DFT results

| crystal | space group | case | theory | result |
|---|---|---|---|---|
| 3C-SiC | #216 | Mn(Si), spin magnetic moments of 3 and 4 μB in charge states 0 and -1, respectively | r²SCAN | ΔQ (0/-1) 0.75 amu^½ Å; peak atomic displacement for the 0/-1 charge-state pair 0.06 Å |
| α-Al2O3 | R-3c | Sc on Al's site, net spin 1 μB at charge +1 and 0 μB at charge 0 | HISS | ΔQ (+1/0) 1.98 amu^½ Å; peak atomic displacement for the +1/0 charge-state pair 0.23 Å |